Simulation summary

monoclinic Al₅GaPAs₂Sb₃ in Cm, #8
functional: HSE
E_mix (ref. Ga₆PAs₂Sb₃ and Al₆PAs₂Sb₃, both Cm): 8.395 meV atom⁻¹